DFT results

With r2SCAN meta-GGA, we obtain for LaY2Pt in Pnma, no. 62 an enthalpy of formation of -0.72 eV/atom.

With r²SCAN+rVV10, we obtain for CaGa2Te2S2 in R-3m, no. 166 an enthalpy of formation of -1.09 eV/atom.

With r2SCAN meta-GGA, we obtain for ordered TiGe0.25Si1.75 in I212121, no. 24 an enthalpy of formation of -0.50 eV/atom.

With r2SCAN meta-GGA, we obtain for NbVB4 in P6/mmm, no. 191 an enthalpy of formation of -0.75 eV/atom.

Calculations on BeSiP2 in I-42d with r²SCAN+rVV10 yield an enthalpy of formation of -0.45 eV/atom.

Calculations on Sc2Ti2O7 in Fd-3m, no. 227 with r2SCAN meta-GGA yield an enthalpy of formation of -3.48 eV/atom.

Calculations on Co4Pt3 in I4/mmm, no. 139 with r2SCAN meta-GGA yield an enthalpy of formation of -0.06 eV/atom.

With r2SCAN meta-GGA, we obtain for Sc7GeS5 in Cmcm, no. 63 an enthalpy of formation of -1.81 eV/atom.